{"compound": "rutile SnO2", "space_group": "P42/mnm", "system": "W on Sn's site, net spin 0 μB at charge +2 and 1 μB at charge +1", "method": "HSE06 + one-dimensional multiphonon theory", "remark": "other routes probably dominate; such values missed their lab check badly, and real capture can be far faster", "σ_p(T = 300 K) for direct multiphonon capture of a hole at a defect of charge +1 [cm²]": 1.5e-24, "σ_p(T = 450 K) for direct multiphonon capture of a hole at a defect of charge +1 [cm²]": 1.9e-23, "hole capture coefficient C_p at room temperature by direct multiphonon capture, initial charge state +1 [cm³/s]": 1.5e-17}
{"compound": "gaseous Mo(OMe)", "system": "name: methoxomolybdenum", "method": "binary-encounter-Bethe (BEB) theory on Hartree-Fock orbitals with an ωB97M-V threshold", "remark": "not checked against measurements; Hartree-Fock's electronic state may differ from DFT's", "peak total electron-impact ionisation cross-section [Å²]": 10.1, "electron energy at the peak of the ionisation cross section [eV]": 73}
{"compound": "a-SiO2 (4.1 OH/nm²)", "system": "reaction O-[C3H9Si]* + CoCp2 → O-Co(C5H5)* + [C3H9Si]C5H5 (CoCp2 = bis(cyclopentadienyl)cobalt) at a full inhibitor layer of (dimethylamino)trimethylsilane (bound by SiMe3(NMe2) + H* → SiC3H9* + C2H7N; 2.8 per nm²), less one molecule per cell,, 1.45 nm² cell, gas at 10 Pa", "method": "transition-state theory on rev-vdW-DF2//r2SCAN+rVV10", "remark": "not checked against measurements; a structure isn't fully relaxed; from a constrained structure, not a true saddle; one patch of a glass that a learned potential made; the final products' energy is unknown; the slab has a lower form; with estimated vibrations", "log10 of the net rate per site in s⁻¹ at 150 °C, ignoring competing reactions": -32.5, "log10 of the net rate per site in s⁻¹ at 250 °C, ignoring competing reactions": -26.6, "log10 of the net rate per site in s⁻¹ at 350 °C, ignoring competing reactions": -22.5}
{"compound": "CH3OH adsorbed on Al/Rh-terminated RhAl(110)", "method": "optB88-vdW//rev-vdW-DF2", "remark": "the same calculation in rev-vdW-DF2 missed its lab check on binding energies", "harmonic free energy of adsorption at 10 Pa and 200 °C [eV]": 0.42, "harmonic free energy of adsorption at 10 Pa and 300 °C [eV]": 0.65, "harmonic free energy of adsorption at 10 Pa and 400 °C [eV]": 0.88}